Simulation summary

* Zn5In2Te8 (I-4m2, no. 119), start: r²SCAN, carriers: electrons: G0W0 from r2SCAN electron mass by G0W0, in the lightest direction 0.19 mₑ, electron mass by G0W0, in the heaviest direction 0.20 mₑ, assured density-of-states mass of the electrons by G0W0 0.21 mₑ, complexity factor of the electrons by G0W0 1.2, assured complexity factor of the electrons by G0W0 1.2
* orthorhombic perovskite zinc metagermanate, start: r²SCAN, carriers: electrons: G0W0 from r2SCAN electron mass by G0W0, in the lightest direction 0.25 mₑ, electron mass by G0W0, in the heaviest direction 0.27 mₑ, assured density-of-states mass of the electrons by G0W0 0.26 mₑ, complexity factor of the electrons by G0W0 1, assured complexity factor of the electrons by G0W0 1